DFT results

[r2SCAN] CuVO3 [#204], (001) in-plane biaxial strain of -3%, no out-of-plane cell relaxation (remark: doubtful): strain energy per atom = 35.17 meV per atom
[optPBE-vdW] palladium diselenide (PdSe2) [#14], (010)-plane biaxial strain: -2%: strain energy per atom = 5.846 meV per atom, average in-plane stress (σ_xx + σ_yy)/2 (tensile > 0) = -2.012 GPa
[PET-MAD-S 1.6 (machine-learned potential)] Pb3Te2Br2 [#12], (001)-plane biaxial strain: +1.5%: strain energy per atom = 2.320 meV per atom, average in-plane stress (σ_xx + σ_yy)/2 (tensile > 0) = 0.631 GPa
[PET-OMAD-S (machine-learned potential)] dibarium trisilicate (Ba2Si3O8) [#4], (001) in-plane biaxial strain of +1.5%, no out-of-plane cell relaxation: strain energy per atom = 2.639 meV per atom, average in-plane stress (σ_xx + σ_yy)/2 (tensile > 0) = 1.714 GPa
[PET-OMat-S (machine-learned potential)] Ta3Nb2C5 [#71], (010)-plane biaxial strain: +2.25%: strain energy per atom = 23.07 meV per atom, average in-plane stress (σ_xx + σ_yy)/2 (tensile > 0) = 13.81 GPa
[SevenNet-l3i5 (machine-learned potential)] UFeS3 [Cmcm], +2.4% uniaxial strain along [001], other dimensions held: strain energy per atom = 5.617 meV per atom, uniaxial stress (tension positive) = 4.239 GPa
[PET-MAD-S 1.6 (machine-learned potential)] ZrNi2In5 [#139], (001) in-plane biaxial strain of +1.5%, no out-of-plane cell relaxation: strain energy per atom = 4.933 meV per atom, average in-plane stress (σ_xx + σ_yy)/2 (tensile > 0) = 2.755 GPa
[PBEsol] HfFeBC [#129], (001)-plane biaxial strain: +1.5% (remark: not the ground state): strain energy per atom = 7.649 meV per atom, average in-plane stress (σ_xx + σ_yy)/2 (tensile > 0) = 7.626 GPa
[TM] tungsten trisulphide (WS3) [#221], +1% strain along the [111] axis, no transverse cell relaxation: strain energy per atom = 0.985 meV per atom, uniaxial stress (tension positive) = 1.325 GPa
[Stillinger-Weber (force field)] Cd2Hg2ZnSe5 [#119], -2% uniaxial deformation along [001]: strain energy per atom = 1.797 meV per atom, uniaxial stress (tension positive) = -1.061 GPa
[PET-MAD-S 1.6 (machine-learned potential)] IrCu5 [#155], (10-10)-plane biaxial strain: -2.25%: strain energy per atom = 10.60 meV per atom, average in-plane stress (σ_xx + σ_yy)/2 (tensile > 0) = -5.679 GPa
[HSE06] AgZnIn2 [#166], (0001)-plane biaxial strain: -1.2%: strain energy per atom = 2.355 meV per atom, average in-plane stress (σ_xx + σ_yy)/2 (tensile > 0) = -1.558 GPa
[Stillinger-Weber (force field)] Mo2S2SeTe, two-dimensional crystal, in-plane ε_xx = ε_yy = +0.8%: strain energy per atom = 1.442 meV per atom, average in-plane stress (tensile positive) = 0.913 N/m
[PBEsol] LaAg2O4 [#88], (001)-plane biaxial strain: -0.75%: strain energy per atom = 0.944 meV per atom, average in-plane stress (σ_xx + σ_yy)/2 (tensile > 0) = -1.269 GPa
[PET-OMAD-S (machine-learned potential)] ferroelectric lithium metatantalate, +2% strain along the [1-100] axis, no transverse cell relaxation: strain energy per atom = 2.847 meV per atom, uniaxial stress (tension positive) = 4.223 GPa
[PBEsol] YSc2Al2N5 [#160], (0001)-plane biaxial strain: -2%: strain energy per atom = 13.92 meV per atom, average in-plane stress (σ_xx + σ_yy)/2 (tensile > 0) = -10.60 GPa
[PET-OMat-S (machine-learned potential)] Sr2PbB3P3O15 [C2], +3% uniaxial strain along [100], other dimensions held: strain energy per atom = 4.457 meV per atom, uniaxial stress (tension positive) = 3.716 GPa
[EAM (force field)] CoPt7 [I4/mmm], +1.6% biaxial strain in the (001) plane: strain energy per atom = 5.586 meV per atom, average in-plane stress (σ_xx + σ_yy)/2 (tensile > 0) = 3.713 GPa
[PET-OMAD-S (machine-learned potential)] MgTiRh4Zn2 [#123], shear strain of +1.2% between the [100] and [001] directions: strain energy per atom = 0.607 meV per atom, shear stress = 1.185 GPa
[PET-OMAD-S (machine-learned potential)] rock-salt TiC [Fm-3m], +1% uniaxial strain along [110]: strain energy per atom = 1.089 meV per atom, uniaxial stress (tension positive) = 3.633 GPa
[LDA] calcite-type indium orthoborate, -1% uniaxial deformation along [1-100]: strain energy per atom = 0.744 meV per atom, uniaxial stress (tension positive) = -2.291 GPa
[TM] wolframite-type magnesium tungsten oxide [#13], -1.5% uniaxial deformation along [010]: strain energy per atom = 1.449 meV per atom, uniaxial stress (tension positive) = -2.622 GPa
[PET-OMat-S (machine-learned potential)] Sc2Hf2CoIrCu2 [#115], (100)-plane biaxial strain: +3%: strain energy per atom = 17.71 meV per atom, average in-plane stress (σ_xx + σ_yy)/2 (tensile > 0) = 5.381 GPa
[PBEsol] Mo3S4 [R-3], -1.5% uniaxial strain along [1-100]: strain energy per atom = 1.093 meV per atom, uniaxial stress (tension positive) = -1.157 GPa